formula & system & functional & remark & result \\
\hline
a free-standing (100) film of 6 cation layers cut from polar orthorhombic (Pca21) Hf0.5Zr0.5O2 & polar axis c, Hf and Zr in alternate planes, with 2 × (O replaced by NH) on each face per 26 Å² cell & r2SCAN+rVV10 & not checked against measurements & cation layer 1 effective coordination number (layers numbered from the +P face) 4.9; cation layer 2 effective coordination number (layers numbered from the +P face) 6.6; cation layer 3 effective coordination number (layers numbered from the +P face) 6.7; cation layer 4 effective coordination number (layers numbered from the +P face) 6.7; cation layer 5 effective coordination number (layers numbered from the +P face) 6.6; cation layer 6 effective coordination number (layers numbered from the +P face) 4.9 \\
M-phase (P21/c) HfO$_{2}$ (001) film with 8 layers of metal ions and vacuum on both sides & 2 H$_{2}$O adsorbed on each surface per 26 Å² cell & r2SCAN+rVV10 & not checked against measurements & ECoN in cation layer 1 from the surface (mean of both sides) 6.7; ECoN in cation layer 2 from the surface (mean of both sides) 6.7; ECoN in cation layer 3 from the surface (mean of both sides) 6.8; ECoN in cation layer 4 from the surface (mean of both sides) 6.7 \\
unsupported (211) nanosheet comprising 4 cationic layers of antipolar Pbca-ZrO$_{2}$ & pristine surface, indexed using lattice parameters 10.1, 5.3 and 5.1 Å & r2SCAN+rVV10 & not checked against measurements & ECoN in cation layer 1 from the surface (mean of both sides) 5.7; ECoN in cation layer 2 from the surface (mean of both sides) 6.8 \\